DFT results

Rh(111) on In2O3(110) (bixbyite structure)
functional: r2SCAN+rVV10 with HSE06 band edges
electron injection barrier: 0.06 eV

Ge2Sb2Te5(0001) covered by LaCu2(0001)
functional: r2SCAN+rVV10 with HSE06 band edges
remark: this method failed a lab check: a barrier's change between two metals on one substrate
electron injection barrier: -0.23 eV
hole injection barrier: 0.56 eV

Fm-3m Co2FeGa(111) on P63/mmc Sc2O2S(0001)
functional: r2SCAN+rVV10 with HSE06 band edges
remark: this method failed a lab check: a barrier's change between two metals on one substrate
electron injection barrier: 1.07 eV
hole injection barrier: 2.17 eV

Ba2ZnN2(001) covered by ZrSi(010)
functional: r2SCAN+rVV10 with HSE06 band edges
remark: this method failed a lab check: a barrier's change between two metals on one substrate
electron injection barrier: 0.98 eV
hole injection barrier: 0.20 eV

Fm-3m TiC(100) on R-3m KYS2(10-11)
functional: r2SCAN+rVV10 with HSE06 band edges
remark: this method failed a lab check: a barrier's change between two metals on one substrate
electron injection barrier: 1.32 eV
hole injection barrier: 1.93 eV

CdGeAs2(110) covered by Co2Si(101)
functional: r2SCAN+rVV10 with HSE06 band edges
remark: this method failed a lab check: a barrier's change between two metals on one substrate
electron injection barrier: 0.13 eV
hole injection barrier: 0.32 eV

BaZrO3(100) covered by ZrSi2(010)
functional: r2SCAN+rVV10 with HSE06 band edges
remark: this method failed a lab check: a barrier's change between two metals on one substrate
electron injection barrier: 0.86 eV
hole injection barrier: 3.82 eV

P-6m2 ZrTe(10-11) on I4/mcm Ba3SiO5(112)
functional: r2SCAN+rVV10 with HSE06 band edges
remark: this method failed a lab check: a barrier's change between two metals on one substrate
electron injection barrier: 3.06 eV
hole injection barrier: 1.88 eV

Cs2ZrCl6(110) covered by YPt2(110)
functional: r2SCAN+rVV10 with HSE06 band edges
remark: this method failed a lab check: a barrier's change between two metals on one substrate
electron injection barrier: 0.34 eV
hole injection barrier: 4.58 eV

a-Ho0.6Al0.4O1.5/GaN stack
functional: r2SCAN with hybrid band edges
remark: a learned potential made the glass; this method failed a lab check: barrier for electrons; 4f levels left out
CBO (insulator relative to the semiconductor): 1.819 eV

Pm-3m YPd3(100) on Fm-3m NiO(100)
functional: r2SCAN+rVV10 with HSE06 band edges
remark: this method failed a lab check: a barrier's change between two metals on one substrate
electron injection barrier: 2.31 eV
hole injection barrier: 2.31 eV

GaSb(100) covered by Co2Al9(001)
functional: r2SCAN+rVV10 with HSE06 band edges
remark: this method failed a lab check: a barrier's change between two metals on one substrate
electron injection barrier: 0.66 eV
hole injection barrier: -0.05 eV

Ti-terminated orthorhombic perovskite-type CaTiO3(010) with a Cr(110) overlayer
functional: r2SCAN+rVV10 with HSE06 band edges
electron injection barrier: 0.25 eV

NiSi2(110)/monolayer SnSe contact
functional: r2SCAN+rVV10 with HSE06 band edges
remark: this method failed a lab check: a barrier's change between two contacts, against spectra
electron injection barrier: 0.913 eV
hole injection barrier: 0.632 eV

Os on c-BN(110)
functional: r2SCAN with HSE06 band edges
remark: this method failed its lab check
electron injection barrier: 3.42 eV
hole injection barrier: 2.36 eV

P-3m1 Ti2O(0001) on P42/nmc Zn3P2(101)
functional: r2SCAN+rVV10 with HSE06 band edges
remark: this method failed a lab check: a barrier's change between two metals on one substrate
electron injection barrier: 0.68 eV
hole injection barrier: 0.49 eV

a-La0.7Y0.3O1.29N0.14/SiGe3 stack
functional: r2SCAN with hybrid band edges
remark: a learned potential made the glass; this method failed its lab check
CBO (insulator relative to the semiconductor): 1.809 eV
VBO (semiconductor relative to the insulator): 1.017 eV

Sr(111) on LaScO3(100) (orthorhombic perovskite structure)
functional: r2SCAN+rVV10 with HSE06 band edges
electron injection barrier: 1.24 eV

P-3m1 PtTe2(0001) on R-3m RbTbS2(0001)
functional: r2SCAN+rVV10 with HSE06 band edges
remark: this method failed a lab check: a barrier's change between two metals on one substrate; 4f levels left out
electron injection barrier: 2.86 eV
hole injection barrier: 0.26 eV

B6O(0001) covered by LaMg2(111)
functional: r2SCAN+rVV10 with HSE06 band edges
remark: this method failed a lab check: a barrier's change between two metals on one substrate
electron injection barrier: 0.07 eV
hole injection barrier: 2.74 eV

Fm-3m Al(100) on I-4 Cu2ZnSnSe4(100)
functional: r2SCAN+rVV10 with HSE06 band edges
remark: this method failed a lab check: a barrier's change between two metals on one substrate
electron injection barrier: 0.20 eV
hole injection barrier: 0.57 eV

AlN(0001) with a Mg5Ga2 overlayer
functional: r2SCAN with HSE06 band edges
remark: this method failed its lab check
electron injection barrier: 2.35 eV
hole injection barrier: 3.26 eV

AlGaN2(10-10) with a Sc3CoC4 overlayer
functional: r2SCAN with HSE06 band edges
remark: this method failed its lab check
electron injection barrier: 1.97 eV
hole injection barrier: 2.22 eV

TiB2 on 3C-SiC(110)
functional: r2SCAN with HSE06 band edges
remark: this method failed its lab check
electron injection barrier: 0.81 eV
hole injection barrier: 1.41 eV